Simulation summary

Q: What does rev-vdW-DF2 give for solid Fe(C10H16N)2 (C10H16N has SMILES CC(C)(C)NCc1ccc[cH-]1) (crystal of discrete molecules, P21, 2 f.u. per primitive cell)?
A: The average iron–carbon bond length is 2.041 Å, the shortest nonbonded H...H distance between molecules is 2.04 Å, the smallest intermolecular C–H separation is 2.74 Å and the shortest nonbonded C...C distance between molecules is 3.47 Å.